bare Mo(110), surface Mo atom (bonded to 10 Mo, and to 2 F of the adsorbate; level with the adsorbate-free surface's top heavy atom; one of 2 alike) beside reacted SF4 (split into S (on Mo) and 4 × F (on Mo)), coverage 0.89 per nm² | PBEsol ΔSCF on r2SCAN+rVV10 geometries (remark: its lab check passed, but had no case like this; other products may be lower) | Mo 3d5/2 BE (vs. EF, one-point calibration to experiment): 227.91 eV | Mo 3d5/2 binding energy shift relative to the substrate peak: 0.02 eV